DFT results

[r2SCAN+rVV10] bare Ru(0001), surface Ru atom (bonded to 9 Ru, and to Al of the adsorbate; level with the adsorbate-free surface's top heavy atom; one of 3 alike) beside reacted AlMe3 (split into CH3Al (on Ru) and 2 × CH3 (on Ru)), coverage 0.99 per nm² (remark: other products may be lower): shortest bond length Ru-Ru = 2.59 Å, longest bond length Ru-Ru = 2.75 Å, bond length Ru-Al (to the adsorbate) = 2.51 Å